Calculated properties

Task: estimate the r2SCAN ΔSCF on r2SCAN+rVV10 geometries result for an O atom (in C4H10GaO3; bonded to C and O) of the adsorbed product of the step O-GaEt2* + O3 → O-GaEt(CH2CH2-OOOH)* (earlier: GaEt3 binds at O-H and loses Et as C2H6) on α-cristobalite SiO2(101) surface with 4.9 single silanol groups per nm² (adsorbate coverage of 0.61 per nm²) (remark: not checked against measurements; the product may have lower forms).
Answer: initial-state part of the O 1s shift (relative to O bonded to O in gaseous O3) -1.26 eV

Q: What does r2SCAN ΔSCF on r2SCAN+rVV10 geometries give for an O atom (in C5H7O2; bonded to C, and to 2 La of the surface) of reacted acetylacetone (enol) (split into C5H7O2 (on La) and H (on O)) on bare hexagonal La2O3(0001) (coverage 0.83 per nm²) (remark: not checked against measurements; other products may be lower)?
A: The initial-state part of the O 1s shift (relative to O bonded to C in gaseous Hacac) is 0.35 eV.